## Mn2CaO5 [Pmmn], +3% uniaxial strain along [001]
MS2 results
largest spin moment on one atom: 2.516 μB

## CdMnGe2As4 [I-4]
HSE06 results
largest spin moment on one atom: 4.409 μB

## V3Ti3Ge5 [C2/m]
PBE results
largest spin moment on one atom: 0.000 μB

## CrMnTiO6 [P312], +2.4% shear strain between [0001] and [1-100]
HSE06 results
remark: not the ground state
largest spin moment on one atom: 2.911 μB